First-principles data

reaction MoH2Cp2* + H* → MoH2(Cp)* + CpH* on Mo(110); rev-vdW-DF2 (remark: the saddle is only one stage's, and another may be higher; the barrier may be far too high, as the path may not begin at the reactant's lowest pose; DFT didn't follow the whole path); TS Mo···C distance (bond cleavage): 3.35 Å; TS C···H distance (bond formation): 1.19 Å; magnitude of the imaginary frequency at the transition state in the rigid-slab approximation: 64 cm^-1; q_Bader(ads) at the TS: -1.36 e; change in forward activation energy on including zero-point energy: 0.12 eV
reaction MoH2Cp2* → MoH2(Cp)* + (Cp)* on Mo/Si-terminated tetragonal MoSi2(110); rev-vdW-DF2; TS Mo···C distance (bond cleavage): 2.99 Å; magnitude of the imaginary frequency at the transition state in the rigid-slab approximation: 31 cm^-1; q_Bader(ads) at the TS: -0.59 e; change in forward activation energy on including zero-point energy: -0.02 eV